amorphous Ga-Zn oxide (Ga:Zn = 1:1), Zn atom (bonded to 4 O; 3.78 Å from the defect) at interstitial H (charge -1; as H on metal; nearest metals Zn at 1.6 Å, Zn at 1.8 Å, Ga at 3.1 Å, Ga at 3.2 Å and Zn at 3.3 Å) | LAK on r2SCAN geometries (remark: such values missed their lab check; a learned potential made the glass; usually not the lowest form at this charge) | quadrupole coupling C_Q of ⁶⁷Zn -9.8 MHz
α-Al2O3, In(Al), net magnetization 1 μB (q = -1), 0 μB (q = -2) | HISS (remark: one charge is never the lowest (negative U)) | mass-weighted displacement ΔQ between the charge states (-1/-2) 2.51 amu^½ Å | largest displacement of an atom between the charge states (-1/-2) 0.19 Å
an extra Zn atom in amorphous Ir45Ta55, relaxed from the largest voids, mean over sites | RPBE on r2SCAN geometries (remark: not checked against measurements; a learned potential made the glass; other atoms move most in some hops) | solution energy at the easiest hop's saddle (against bulk Zn) 1.60 eV
4H-CSi (P63mc), (Ti(Si) + H(i)) complex, 4H polytype, charge +1, on the Si site with 4 C at 1.88 to 1.89 Å, atom: C with 1 H at 1.08 Å and 3 Si at 1.87 Å, 1.1 Å from the defect | r2SCAN ΔSCF (remark: such values missed their lab check; it made C-H's shift too negative) | core-level C 1s binding-energy shift (relative to the same site in the perfect crystal) 0.83 eV | core-level C 1s binding-energy shift (relative to the mean over C's sites in the perfect crystal) 0.86 eV
tetragonal CNTi2 (I41/amd), O(i), most stable site, O takes a site of N and pushes that atom out, O next to 6 Ti and 1 C, one N atom moved from its own site to a site of C, host C displaced off the lattice sites | r2SCAN | shortest O-Ti distance 2.06 Å | shortest O-C distance 2.41 Å | distance of O from the nearest ideal N site (a vacated one) 0.27 Å
a-InGaO (In:Ga = 1:2), O atom (of a hydroxyl; neighbours Ga at 1.92 Å (which has 5 O), Ga at 2.04 Å (5 O); H at 0.973 Å; 0.97 Å from the defect) at interstitial H (charge +1; as a hydroxyl; nearest metals Ga at 2.4 Å, Ga at 2.4 Å, Ga at 2.7 Å, Ga at 2.8 Å and Ga at 3.0 Å), broadening of 1 eV, energy axis shifted so the ZnO peak matches experiment | LAK with a full core hole on r2SCAN geometries (remark: such values missed their lab check; a learned potential made the glass; includes a lasting rearrangement of the glass) | onset of the O K-edge absorption (where the cross-section reaches 0.25 Mb) 534.04 eV | centroid of the O K-edge absorption (over 528 to 548 eV) 539.63 eV | peak energy of the O K-edge absorption (1st of 2 peaks) 536.6 eV | peak energy of the O K-edge absorption (2nd of 2 peaks) 540.6 eV
solid Ga(C13H30N3S)(Me)2 (C13H30N3S has SMILES CC(C)(C)N=S(C)(=NC(C)(C)C)[N-]C(C)(C)C), hypothetical molecular solid isotypic with the aluminum analogue, ordered approximant of a disordered crystal, P21/c, Z(primitive) = 8 | r2SCAN-D4//rev-vdW-DF2 (remark: the same calculation in rev-vdW-DF2 missed its lab check on differences between like compounds) | static sublimation energy (no vibrations) 99.4 kJ/mol | sublimation enthalpy at 298 K (estimated as the static energy minus 2RT) 94.5 kJ/mol | D4 dispersion part of the static sublimation energy 69.3 kJ/mol
reaction ScCp3* → Sc(cyclo[CCHCHCHCH])Cp2* + H* on Al/Sc-terminated Al3Sc(111) precovered with 15.3 Al per nm², in-plane cell area 2.03 nm² | rev-vdW-DF2 (remark: the barrier may be too high, as the path starts above the reactants' lowest state; the surface itself rearranges; a lower path, on which other bonds change too, may exist; the barrier may be too low, as DFT didn't follow the whole path) | C-H distance in the transition state (breaking bond) 1.64 Å | magnitude of the transition state's imaginary frequency (rigid slab) 894 cm-1 | net Bader charge on the adsorbate in the transition state -1.20 e | zero-point correction to the forward barrier -0.21 eV
gaseous BMe2(OH), name: hydroxydimethylborane | binary-encounter-Bethe (BEB) theory on G0W0 levels//ωB97X-D3(BJ) (remark: not checked against measurements) | electron energy at the peak of the ionization cross section 78 eV
amorphous HfO2 surface carrying 6.7 × 10¹⁴ OH/cm², loss peak (mostly the O-H stretch of OH bonded to two Hf) in the infrared difference spectrum (after less before, reacting groups only, field normal to the surface, 20 cm-1 line width) of the step O-H* + O-HfCl3* → (O)2HfCl2* + HCl (earlier: HfCl4 binds at O-H and loses Cl as HCl), in-plane cell area of 1.2 nm² | r2SCAN+rVV10 (remark: not checked against measurements; one small patch, and a learned potential made the glass; the product may have lower forms) | infrared intensity lost (per cell, as that of one line of the same height) 17 km/mol
tetragonal GeO2, Fe(Ge), energetically preferred configuration in each charge state | HSE06 (remark: the supercell may bias an open shell's anisotropy; not checked against measurements) | change in formation energy at a hydrostatic volume change of -1.5% (charge 0) -40 meV | change in formation energy at a hydrostatic volume change of +1.5% (charge 0) 39 meV | change in formation energy at -2% biaxial strain in the (001) plane (charge 0) -102 meV | change in formation energy at +2% biaxial strain in the (001) plane (charge 0) 100 meV | change in formation energy at -1% strain under uniaxial stress along [100] (charge 0) -14 meV | change in formation energy at +1% strain under uniaxial stress along [100] (charge 0) 14 meV
GaN, (Ca(Ga) + Mn(Ga)) complex, net magnetization 4 μB (q = -1), 5 μB (q = -2) | HSE06 + one-dimensional multiphonon theory (remark: the pair isn't bound at some charges; from an extrapolated curve; other routes probably dominate; such values missed their lab check badly, and real capture can be far faster) | direct multiphonon capture cross-section at 300 K (hole capture at charge -2) 2.9e-24 cm² | direct multiphonon capture cross-section at 450 K (hole capture at charge -2) 2e-23 cm² | direct multiphonon capture coefficient at 300 K (hole capture at charge -2) 2.9e-17 cm³/s | activation energy of the capture cross-section near 300 K (hole capture at charge -2) 0.09 eV